DFT results

monoclinic ordered Cs0.5Rb0.5NaCdO2 (C2) by HSE06 → theoretical E_gap 2.7 eV
tetragonal Sc2RuNi intermetallic (P4/mmm) by HSE06 → theoretical E_gap 0.0 eV